In the lab, TiO2 (rutile, P42/mnm) shows a bulk modulus of 216 GPa (298 K). pyrite-type titanium dioxide was studied in vdW-DF-C09, where its B_0 equals 269 GPa.